Q: What does HSE06-D3(BJ)//r²SCAN+rVV10 with a ωB97M-V cluster correction give for the reaction N-H* + SiH(NMe2)3 → N-SiH(NMe2)2* + HNMe2 (first ligand exchange) on 2×1-reconstructed silicon (100) surface with each dimer capped by one NH2 and one H, every NH2 at the same end along the row (in-plane supercell area of 1.18 nm²) (remark: r2SCAN+rVV10 missed its lab check on barriers)?
A: The forward barrier from the adsorbed state is 1.32 eV, the transition-state energy relative to the separated reactants is 0.66 eV, the reverse energy barrier from the product state before desorption is 1.51 eV and the effective barrier with desorption included (largest climb from any state to a later one along the reaction path) is 1.32 eV.

Q: What does r²SCAN+rVV10 give for the reaction O-H* + SiMe(NMe2)3 → O-SiMe(NMe2)2* + HNMe2 (SiMe(NMe2)3 = tris(dimethylamino)(methyl)silane) on methylated amorphous SiO2 (a model of SiOCH), with 2.8 Si-CH3 and 1.4 OH per nm² (1.45 nm² cell) (remark: this method missed its lab check on barriers; one patch of a glass that a learned potential made; the slab may have a lower form)?
A: The activation energy Ea referenced to the adsorbed state is 0.60 eV and the transition-state energy relative to the separated reactants is -0.30 eV.